Computed values

According to LAK on r2SCAN geometries, an O atom (bonded to 4 Zn; 2.83 Å from the defect) at an O vacancy holding one H (charge -1; as H on metal; the missing O was bonded to 1 In, 1 Ga and 2 Zn; nearest metals Ga at 1.9 Å, Zn at 2.1 Å, In at 2.3 Å, Ga at 2.4 Å and Zn at 2.5 Å) in amorphous InGaZnO4 (cooled at 270 K/ps) (remark: such values missed their lab check; a learned potential made the glass; metals trap two of the electrons, and in HSE06 such forms are almost never as stable as charge +1) has a ¹⁷O C_Q of -1.82 MHz.